Calculated properties

| Compound | Case | Method | Remark | Result |
|---|---|---|---|---|
| Si(100)-(2×1), with one NH2 and one H on each dimer, and every NH2 on the same side of the row | tricarbonyl(trimethylenemethane)ruthenium adsorbed, 1.18 nm² cell | r²SCAN+rVV10 | - | difference in cell dipole moment, after minus before adsorption (positive if its positive end points outward) 0.00 e Å; ΔE_ZPE of adsorption 0.02 eV; adsorption entropy from harmonic vibrational frequencies at 250 °C and 1 bar -173 J/(mol K) |
| β-Si3N4(0001) with 6.0 OH and 6.0 NH per nm², carrying the product of O-H* + Mo(NMe2)4 → O-Mo(NMe2)3* + HNMe2 | H2 adsorbed, 1.50 nm² surface unit cell | r²SCAN+rVV10 | a bond of the adsorbed molecule is much longer than in the gas; the precursor's own reaction is doubtful; the slab has a lower form | difference in cell dipole moment, after minus before adsorption (positive if its positive end points outward) 0.09 e Å; ΔE_ZPE of adsorption 0.19 eV; adsorption entropy from harmonic vibrational frequencies at 250 °C and 1 bar -133 J/(mol K) |
| clean cobalt (0001) surface | H2O adsorbed on a full inhibitor layer of 3-hexyne (bound by hexyne → C6H9* + ½ H2; 3.4 per nm²), 1.47 nm² surface unit cell | r²SCAN+rVV10 | - | difference in cell dipole moment, after minus before adsorption (positive if its positive end points outward) -0.21 e Å; work function change upon adsorption 0.25 eV; ΔE_ZPE of adsorption 0.04 eV; adsorption entropy from harmonic vibrational frequencies at 250 °C and 1 bar -96 J/(mol K) |
| native oxide of tungsten, modeled as amorphous WO3 with 4.1 OH per nm² | tricarbonyl(cycloheptatriene)molybdenum adsorbed, 1.46 nm² surface unit cell | r²SCAN+rVV10 | one patch of a glass that a learned potential made | difference in cell dipole moment, after minus before adsorption (positive if its positive end points outward) 0.49 e Å; ΔE_ZPE of adsorption 0.03 eV; adsorption entropy from harmonic vibrational frequencies at 250 °C and 1 bar -197 J/(mol K) |